According to PBE+D3(BJ), Janus SnSSe (+3.6% axial strain in the [11-20] direction) (remark: without LO-TO splitting) has a highest-frequency Γ mode without LO–TO splitting of 297 cm^-1.
At the rev-vdW-DF2 level, the lead tin sulfide PbSnS2 in P4mm (lattice fixed to that of CdSnS2) shows an average nearest-neighbor distance of 2.784 angstrom and a mean distance between the lead site and the 4 closest atoms of 2.873 angstrom.